Calculated properties

Au₃InSbBi (P2₁/m) was studied in GAM (remark: doubtful: it includes the strain energy of another functional's geometry), where its ΔEf equals 0.14 eV/atom.

Mg₂CdY₃Cu₃ (Amm2) was studied in OFR2, where its ΔEf equals -0.26 eV/atom.

Within TPSS, Mg₃PdAl₃Sn₂ (P-62m) (remark: doubtful: it includes the strain energy of another functional's geometry) is found to have a ΔEf of -0.27 eV/atom.

Within rVV10, a sheet of ZrSnS4 (P21/m) (1 layer) is found to have a ΔEf of -0.99 eV/atom.

Within OFR2, VSiGe (P3₂12) (remark: doubtful: it includes the strain energy of another functional's geometry) is found to have a ΔEf of -0.26 eV/atom.

Rb₂NiCl₅ (I4mm) was studied in vdW-DF2 (remark: doubtful: it includes the strain energy of another functional's geometry), where its ΔEf equals -1.52 eV/atom.

TiTa₄Nb₅ (P4/mmm) was studied in PBEsol, where its ΔEf equals 0.02 eV/atom.

RhAg3Zn4 (P4/mmm) was studied in HSE06 (remark: doubtful: it includes the strain energy of another functional's geometry), where its ΔEf equals -0.21 eV/atom.

Mg₃La₃Ir₂Au (P-62m) was studied in r²SCAN, where its ΔEf equals -0.68 eV/atom.

FeCo₃Ni₃ (P6₃/m) was studied in SevenNet-0 (machine-learned potential), where its ΔEf equals -0.01 eV/atom.

Sn₅Se₅S (C2/m) was studied in r²SCAN, where its ΔEf equals -0.38 eV/atom.

Li₃NbO₄ (Pmn2₁) was studied in PBEsol, where its ΔEf equals -2.49 eV/atom.

Ba₂SrCaP₂O (Immm) was studied in optB88-vdW, where its ΔEf equals -1.92 eV/atom.

Within AM05, Na₂Li₃SbO₅ (Cm) (remark: doubtful: it includes the strain energy of another functional's geometry) is found to have a ΔEf of -1.63 eV/atom.

Within PET-OMat-S (machine-learned potential), In₆TeSe₃S₄ (P1) is found to have a ΔEf of -0.46 eV/atom.

Within PBEsol, Sr3CaS4 (P4/mmm) is found to have a ΔEf of -2.20 eV/atom.

Within WC, BeCu2I4 (I-42m) (remark: doubtful: it includes the strain energy of another functional's geometry) is found to have a ΔEf of -0.47 eV/atom.

Within HSE06+D3(BJ), HfTi₅Te₁₈ (P1) (remark: doubtful: it includes the strain energy of another functional's geometry) is found to have a ΔEf of -0.57 eV/atom.

Within r²SCAN, SrY₂F₈ (C2) is found to have a ΔEf of -4.38 eV/atom.

Within rev-vdW-DF2, Mg₄Ac₄Ge₄I₃Br (Pm) is found to have a ΔEf of -1.09 eV/atom.

Within LDA, LaY₃LuP₅ (Cm) (remark: doubtful: it includes the strain energy of another functional's geometry) is found to have a ΔEf of -1.61 eV/atom.

HgAl₂SnO₆ (R-3) was studied in HSE06, where its ΔEf equals -2.05 eV/atom.

Sr₃Au₂Al₇ (R-3m) was studied in optB88-vdW (remark: doubtful: it includes the strain energy of another functional's geometry), where its ΔEf equals -0.48 eV/atom.

TaNbC (P3m1) was studied in PET-OMAD-S (machine-learned potential), where its ΔEf equals -0.60 eV/atom.